Al5 Ga1 Pd3 Ru3 (space group Cmm2) by DFT-PBEsol -> formation energy from the elements -0.79 eV atom⁻¹